DFT results

A (110)-oriented surface of B2 FeCo (8.0 Å film) was studied in PBE, where its E_surf equals 2.32 J m-2.
A (11-20)-oriented surface of wurtzite gallium arsenide (12.0 Å film) was studied in Tersoff (force field), where its E_surf equals 0.92 J m-2. Measurements on GaAs (zinc-blende, F-43m) find a surface energy of 0.86 J/m² ((110) face).
A (10-10)-oriented surface of breithauptite (nickel antimonide) (10.3 Å film) was studied in PET-OMat-S (machine-learned potential), where its E_surf equals 0.89 J m-2.
A (110)-oriented surface of monoclinic ordered Sc0.6In0.4N (space group C2/m, monoclinic) (9.1 Å film) was studied in PBE (remark: doubtful: it includes the strain energy of another functional's geometry), where its E_surf equals 2.04 J m-2.
Within r2SCAN, a (010)-oriented surface of orthorhombic TaTiGe2 (space group Amm2, orthorhombic) (6.0 Å film) (remark: doubtful: it includes the strain energy of another functional's geometry) is found to have an E_surf of 1.67 J m-2.
Within PBEsol+D3, a (100)-oriented surface of orthorhombic ordered GaP0.4As0.6 (space group Imm2, orthorhombic) (7.9 Å film) (remark: doubtful: it includes the strain energy of another functional's geometry) is found to have an E_surf of 0.93 J m-2.
A (0001)-oriented surface of rhombohedral scandium oxide (Sc2O3) (space group R-3c, rhombohedral) (4.7 Å film) was studied in rigid-ion Morse (force field), where its E_surf equals 1.83 J m-2.
Within PET-OMAD-S (machine-learned potential), a (11-20)-oriented surface of nickeline (nickel arsenide) (5.4 Å film) is found to have an E_surf of 1.17 J m-2.
The (110) surface of Ta2VC3 (space group I4/mmm) (6.6 Å film) was studied in PBE, where its E_surf equals 1.46 J m-2.
Within PET-OMat-S (machine-learned potential), the (11-20) surface of CdSiCTe (space group P3m1) (7.7 Å film) is found to have an E_surf of 0.33 J m-2.
The (010) surface of TaWMo2 (space group Cmm2) (6.8 Å film) was studied in EAM (force field), where its E_surf equals 2.22 J m-2.
A (100)-oriented surface of orthorhombic PtIrGe2 (space group Pmn2_1, orthorhombic) (5.5 Å film) was studied in PBEsol, where its E_surf equals 1.74 J m-2.